First-principles data

formula, space group, case, functional, remark, result
Ni6Ge2P (10-10) surface, P-62m, 21.2 Å film, r2SCAN meta-GGA, -, DOS near E_F (about ±0.2 eV) 0.309 states/eV per atom
SeS (0 0 1) surface, P4/mmm, 16.5 Å film, DFT-LDA, -, DOS near E_F (about ±0.2 eV) 0.457 states/eV per atom
InSbTe3, R3m, -, DFT-LDA, doubtful, DOS near E_F (about ±0.2 eV) 0.180 states/eV per atom
WTaN2 (11-20) surface, P-6m2, 7.2 Å film, DFT (PBEsol), -, DOS near E_F (about ±0.2 eV) 0.441 states/eV per atom
2H-TaS2, -, "freestanding sheet, 2 layers", DFT (PBE), -, DOS near E_F (about ±0.2 eV) 0.743 states/eV per atom
CrGeTe2, P-3m1, -, DFT (PBE), -, DOS near E_F (about ±0.2 eV) 0.360 states/eV per atom; Fermi-surface average of v_F 4.914 10⁵ m/s; spin polarization around the Fermi energy 86.46 %; max. atomic spin moment m_s 3.606 μ_B
Ni2Pd2Co, I4mm, -, DFT (PBE), -, DOS near E_F (about ±0.2 eV) 1.337 states/eV per atom; spin polarization around the Fermi energy -74.32 %; max. atomic spin moment m_s 1.863 μ_B
6R-TaSe2, -, "freestanding sheet, 1 layer", PBE+D3(BJ), -, DOS near E_F (about ±0.2 eV) 0.609 states/eV per atom
Mo2Ti (0 1 0) surface, Fmmm, 9.1 Å film, DFT (PBE), -, DOS near E_F (about ±0.2 eV) 1.112 states/eV per atom
TaBiSe4, Cm, "freestanding sheet, 2 layers", PBE+D3(BJ), -, DOS near E_F (about ±0.2 eV) 0.274 states/eV per atom
delta-WN, P-6m2, -, r2SCAN meta-GGA, -, DOS near E_F (about ±0.2 eV) 0.481 states/eV per atom; Fermi-surface average of v_F 7.433 10⁵ m/s
B2 FeRh, Pm-3m, "(110) surface, 12.6 Å film", r2SCAN meta-GGA, -, DOS near E_F (about ±0.2 eV) 0.601 states/eV per atom; spin polarization around the Fermi energy -70.51 %; max. atomic spin moment m_s 3.389 μ_B
Pt2GeSi, -, "(100) film, about 7 Å thick ({110} on the underlying tetragonal axes), with Sn for the outermost Ge", DFT (PBE), -, DOS near E_F (about ±0.2 eV) 0.340 states/eV per atom
Pb4AuCo (1 0 0) surface, I422, 10.3 Å film, DFT (PBEsol), -, DOS near E_F (about ±0.2 eV) 0.746 states/eV per atom
Tl3Th, -, "(111)-cut slab, about 11 Å thick, with La for the outermost Th", r2SCAN+SOC, doubtful, DOS near E_F (about ±0.2 eV) 0.617 states/eV per atom
Cu3Pt, Pmmm, -, DFT (PBE), -, DOS near E_F (about ±0.2 eV) 0.364 states/eV per atom; Fermi-surface average of v_F 6.835 10⁵ m/s
TaMn, Cmmm, "(100) surface, 8.0 Å film", DFT (PBE), -, DOS near E_F (about ±0.2 eV) 0.761 states/eV per atom; spin polarization around the Fermi energy -0.59 %; max. atomic spin moment m_s 3.429 μ_B
hcp Re (11-20) surface, -, 9.7 Å film, DFT-LDA, -, DOS near E_F (about ±0.2 eV) 0.716 states/eV per atom
AlSb (1 0 0) surface, I-4m2, 8.2 Å film, r2SCAN meta-GGA, -, DOS near E_F (about ±0.2 eV) 0.419 states/eV per atom
Co, -, "(110) film, about 8 Å thick, with Cu for the outermost Co", DFT (PBE), -, DOS near E_F (about ±0.2 eV) 1.006 states/eV per atom; spin polarization around the Fermi energy -69.63 %; max. atomic spin moment m_s 1.689 μ_B
Ta2NbC3, I4/mmm, "(001) surface, 13.3 Å film", DFT (PBEsol), -, DOS near E_F (about ±0.2 eV) 0.299 states/eV per atom
ZrTa4C5, C2/m, "(100) surface, 18.3 Å film", DFT (PBE), -, DOS near E_F (about ±0.2 eV) 0.320 states/eV per atom
AlPdTiAs (1 0 0) surface, Pmn21, 9.0 Å film, DFT (PBE), -, DOS near E_F (about ±0.2 eV) 0.765 states/eV per atom
CoRh, R-3m, -, DFT (PBEsol), -, DOS near E_F (about ±0.2 eV) 1.550 states/eV per atom; Fermi-surface average of v_F 3.548 10⁵ m/s; spin polarization around the Fermi energy -15.93 %; max. atomic spin moment m_s 1.724 μ_B
MoRu, P-6m2, "(11-20) surface, 6.8 Å film", r2SCAN+SOC, -, DOS near E_F (about ±0.2 eV) 1.124 states/eV per atom
Pd, -, "(001)-cut slab, about 10 Å thick, with Cu for the outermost Pd", DFT (PBE), -, DOS near E_F (about ±0.2 eV) 1.201 states/eV per atom
SmNaS2, R-3m, -, DFT-LDA, -, DOS near E_F (about ±0.2 eV) 2.269 states/eV per atom; Fermi-surface average of v_F 0.626 10⁵ m/s; spin polarization around the Fermi energy 100 %; max. atomic spin moment m_s 5.157 μ_B
SnNbSe2Te2, P2/m, "freestanding sheet, 1 layer", rev-vdW-DF2, -, DOS near E_F (about ±0.2 eV) 0.397 states/eV per atom
hcp Cu, P63/mmc, -, SCAN, -, DOS near E_F (about ±0.2 eV) 0.310 states/eV per atom
CsCl-type SiCo (1 1 0) surface, -, 13.8 Å film, r2SCAN meta-GGA, -, DOS near E_F (about ±0.2 eV) 0.229 states/eV per atom; spin polarization around the Fermi energy 14.39 %; max. atomic spin moment m_s 0.951 μ_B
Al3Cu (1 1 1) surface, Pm-3m, 4.5 Å film, r2SCAN+rVV10, doubtful, DOS near E_F (about ±0.2 eV) 0.653 states/eV per atom
CuSi2P3 (11-20) surface, P3m1, 7.5 Å film, DFT (PBE), -, DOS near E_F (about ±0.2 eV) 0.492 states/eV per atom